MEAM (force field) gives a (10-10)-oriented Co₄Pd surface in No. 164 (slab thickness = 8.8 Å) a surface energy per unit area of 1.93 J m-2.